Crystal  Space group  System  Theory  net spin moment [μB per atom]
CoNi2  I41/amd  (001) surface, 10.3 Å film  DFT (PBEsol)  1.06